When ZnCdHg2Te4 (P-42m, no. 111) is calculated with GGA-PBEsol, the formation energy is -0.26 eV per atom. When cubic Ti2C is calculated with r²SCAN, the formation energy is -0.80 eV per atom.